Computed values

Crystal	Symmetry	System	Theory	Remark	Emission linewidth at room temperature for hole capture by the +1 charge state [eV]
orthorhombic SrZrO3	No. 62	O monovacancy (V_{O}), crystallographic site 4c, frac. coords. [0.48, 0.25, 0.57]	DFT-HSE06	further charges may be stable	0.63